Calculated properties

Formula, Case, Method, Remark, "Si 2p3/2 binding energy (referenced to the vacuum level of the adsorbate-free surface, calibrated to one measured line) [eV]", Si 2p3/2 chemical shift referenced to the substrate's own Si 2p3/2 line [eV]
bare Si(100) p(2×2) surface with tilted dimers, "surface Si atom (bonded to 3 Si, and to Br of the adsorbate; 0.3 Å below the adsorbate-free surface's top heavy atom) beside reacted HBr (split into Br (on Si) and H (on Si)), surface coverage 0.85 nm⁻²", HSE06 ΔSCF on r²SCAN+rVV10 geometries, "its lab check passed, but had no case like this; other products may be lower", 105.03, 0.74
amorphous SiO₂ bearing 4.1 OH groups per square nanometer, "Si atom (in C2H8NOSi; bonded to H, O and N, and to O of the surface) of the adsorbed product of the step O-SiH(NMe2)2* + H2O → O-SiH(NMe2)(OH)* + HNMe2 (earlier: SiH(NMe2)3 binds at O-H and loses NMe2 as HNMe2), surface coverage 0.69 nm⁻²", HSE06 ΔSCF on r²SCAN+rVV10 geometries, "its lab check passed, but had no case like this; one small patch, and a learned potential made the glass; the surface is metastable, as it has a lower form; the product may have lower forms", 107.57, -1.35